* Co diffusion along the Σ11 (113)[11̄0] symmetric tilt grain boundary in fcc Ir: GGA-PBEsol (remark: the same calculation in r2SCAN missed its lab check) Co_Ir–V_Ir pair migration barrier along [11̄0] 1.41 eV, Co_Ir–V_Ir pair migration barrier along [332̄] 2.46 eV